Calculated properties

Compound  Space group  Method  Computed VBM–CBM gap [eV]
Mn3Sn(PO4)4  Pm  DFT-HSE06  1.10
Y5MgZn4  #123  DFT-r2SCAN  0.00